DFT results

crystal & symmetry & case & experiment & theory & remark & result \\
\hline
Ta2VMn & No. 10 & biaxial ε∥ = -2%, (001) plane & - & vdW-DF-cx & doubtful & energy relative to the unstrained cell 10.94 meV/atom \\
PbTiO3 & No. 221 & in the unit cell of PbZrO3 & unstrained PbTiO3 (tetragonal perovskite, P4mm): bulk modulus 82.4 GPa (powder, 298 K, Birch-Murnaghan fit, K0' fixed at 4, diamond-anvil X-ray diffraction) & GGA-PBEsol & - & bulk modulus 86 GPa \\
VMnAg5 & No. 8 & - & - & GGA-PBEsol & not the ground state & shortest distance from V to its first shell of neighbours 2.800 Å; longest distance from V to its first shell of neighbours 2.908 Å \\
CdSnSiGeO7 & P1 & +2.4% uniaxial strain along [010] & - & GGA-PBEsol & - & energy relative to the unstrained cell 2.716 meV/atom; uniaxial stress, positive in tension 3.074 GPa \\
cubic perovskite BaTiO3 & - & +1.5% uniaxial deformation along [110], cell otherwise fixed & unstrained BaTiO3 (phase not stated): electron mass 10 m_e (smallest effective mass, slightly oxygen-deficient) & GGA-PBEsol & - & mean electron mass 0.57 m_e \\
Bi2Os2O7 & No. 227 & biaxial ε∥ = +0.75%, (001) plane & - & SevenNet-l3i5 (machine-learned potential) & - & volume 13.1 Å³/atom \\
TiSi2C3 & P3m1 & -2.25% biaxial strain in the (0001) plane & - & DFT-LDA & - & energy relative to the unstrained cell 17.13 meV/atom; mean in-plane stress, positive in tension -11.44 GPa \\
SnPtS4 & - & 2D sheet, +1% uniaxial strain along the shortest lattice vector & - & GGA-PBEsol & - & mean electron mass 0.51 m_e \\
Ir2RhAl3 & No. 123 & - & - & PET-OMat-S (machine-learned potential) & - & elastic constant C44 119.8 GPa; Poisson's ratio (Hill average) 0.295; longitudinal speed of sound in a polycrystal 5.508 km/s; transverse speed of sound in a polycrystal 2.969 km/s; elastic Debye temperature 413.1 K \\
Cu2ZnSnS4 & No. 82 & biaxial ε∥ = +1.6%, (001) plane & - & HSE06 hybrid DFT & - & calculated band gap 1.23 eV \\
anti-Ruddlesden-Popper Ca4P2O & - & - & - & GGA-PBE & - & volume 22.0 Å³/atom \\
TiTaO4 & Cmmm & - & - & DFT-LDA & - & net moment 0.00 μB/atom \\
19H-SiC & No. 156 & +1% equibiaxial strain in (10-10), other strain components zero & SiC (4H, P63mc): band gap 3.28 eV (p-type) & GGA-PBE & - & calculated band gap 1.86 eV \\
WMoS3Se & No. 156 & - & - & PBE+D3(BJ) & - & volume 17.9 Å³/atom \\
Rb2TaNbS6 & No. 225 & in the unit cell of K2TaNbS6 & - & PET-MAD-S 1.6+D3(BJ) (machine-learned potential) & - & lowest optical phonon at the zone centre (negative if imaginary) -77.18 cm⁻¹ \\
TaGe & No. 109 & - & - & GGA-PBE & - & density of states within about 0.2 eV of the Fermi level 0.856 states/eV per atom; mean Fermi velocity 2.365 10⁵ m/s \\
Sr3HfTi2O9 & Cmmm & at 2 GPa & - & DFT-LDA & - & lattice constant a 5.529 Å; lattice constant b 16.59 Å; lattice constant c 3.937 Å; density 6.261 g/cm³; mean distance to the nearest neighbour 2.079 Å \\
InGaAlN3 & No. 156 & - & - & HSE06 hybrid DFT & - & calculated smallest direct gap 1.971 eV \\
SrMg & No. 221 & at 2 gigapascals & - & DFT-LDA & - & density of states within about 0.2 eV of the Fermi level 0.706 states/eV per atom; mean Fermi velocity 5.041 10⁵ m/s \\
Sb2S3 & R-3m & - & Sb2S3 (Pnma): band gap 1.78 eV (direct) & rev-vdW-DF2 & - & calculated band gap 0.17 eV \\
SnGeSi2O8 & No. 65 & biaxial ε∥ = -1.6%, (001) plane & - & HSE03 & - & calculated smallest direct gap 4.014 eV \\
TiSiO4 & No. 216 & F-43m symmetry prior to optimization & - & GGA-PBEsol & without LO-TO splitting & top optical phonon 1071 cm-1 \\
Y2AlN3 & No. 146 & - & - & GGA-PBEsol & doubtful & hole mass (harmonic mean over directions) 0.887 m_e \\
YScAl2N4 & No. 25 & [100] axis strained uniaxially by -3% & - & r²SCAN+rVV10 & - & hole mass (harmonic mean over directions) 0.428 m_e \\
CoCO3 & No. 167 & in the unit cell of MnCO3 & - & GGA-PBE & - & net moment 0.00 μB/atom \\
Pb5CdTe6 & No. 12 & [100] axis strained uniaxially by -1% & - & GGA-PBEsol & - & longest distance from Cd to its first shell of neighbours 3.069 Å; mean transverse strain 0.324 % \\
GaAl6 & No. 12 & - & - & PET-OMat-S (machine-learned potential) & - & volume 16.7 Å³/atom \\
Sr2ZrSnO6 & I4/m & +1.6% uniaxial strain along [001] & - & GGA-PBEsol & - & lowest optical phonon at the zone centre (negative if imaginary) -62.87 cm⁻¹; mean electronic relative permittivity 4.386; long-wavelength refractive index (mean over directions) 2.094; birefringence (extraordinary less ordinary index) 0.033 \\
InGa2PSb2 & No. 119 & - & - & MACE-MPA-0 (machine-learned potential) & - & volume 28.3 Å³/atom \\
Co2AlF9 & No. 5 & - & - & PBE+U & - & calculated gap between filled and empty bands at the mesh's k-points, which can be wider than the band gap (0 if under 0.1 eV) 2.03 eV \\
TiCuAl2 & P4/mmm & on the lattice of CoCuAl2 & - & GGA-PBEsol & - & elastic constant C13 230.2 GPa; elastic constant C33 319.8 GPa; elastic constant C44 181.5 GPa; Drude plasma energy (mean over directions) 5.584 eV; Drude plasma energy (in the basal plane) 4.749 eV; Drude plasma energy (along c) 6.960 eV \\
Ti4Mo2AlSn & No. 166 & - & - & optB86b-vdW & - & energy of formation -0.30 eV/atom \\